{"compound": "monoclinic HfO2", "space_group": "P21/c", "system": "Si on Hf's site next to a vacancy of O, charge +1, spin 1/2, on the O site with 3 Hf at a mean 2.08 Å, about C1 symmetry", "method": "PBEsol on HSE06 geometries", "remark": "this charge is never the stable one", "combined contribution of all hafnium atoms to the net spin magnetisation [electrons]": 0.63, "combined contribution of all oxygen atoms to the net spin magnetisation [electrons]": 0.36, "combined contribution of all silicon atoms to the net spin magnetisation [electrons]": 0.01}